Formula  Symmetry  System  Theory  Remark  Result
PdPt2F9  P321, No. 150  neutral Pt vacancy, supercell size: 36 atoms  PBEsol+DMFT  -  largest screened d-shell local moment in the paramagnetic phase 1.392 μ_B; largest unscreened (instantaneous) d-shell local moment 1.589 μ_B
PbTl2HgBr4  C2/m, No. 12  -  PBEsol+D3(BJ)  doubtful: it relaxed to a cell whose proportions differ from the given one's by over 8%  calculated band gap E_g 1.51 eV
Ga2TiMg  P4/mmm, No. 123  neutral Ti vacancy, 32-atom supercell, referenced to the pure elements  r2SCAN+SOC  -  ΔE_f 1.23 eV
Ru5Pt4  I4/mmm  (110) surface, 11.5 Å film  DFT (r2SCAN)  -  workfunction 5.22 eV